{"formula": "C on Si's site near the interface of SiO2 on the polar faces of 4H-SiC", "case": "2.3 Å into the amorphous SiO2 from interface 2, the C face, (000-1), of 4H-SiC against SiO2, at a site bonded to 4 O", "xc": "HSE06", "remark": "one site in one model; involves a charge that breaks a bond of the interface's own", "total spin magnetization in charge state -2 [μ_B]": 0.00, "nearest-neighbour distance of the C atom (C–O), q = -2 [Å]": 1.375, "IAO partial charge on C (charge state -2) [e]": 0.81}
{"formula": "N_O near the a-Al2O3/a-InGaZn4O7 interface", "case": "0.0 Å into the amorphous Al2O3 from interface 1, at a site bonded to 2 Al + 2 Zn", "xc": "HSE06", "remark": "one site in one model", "total spin magnetization in charge state +3 [μ_B]": 0.00, "nearest-neighbour distance of the N atom (N–O), q = +3 [Å]": 1.219, "IAO partial charge on N (charge state +3) [e]": -0.19}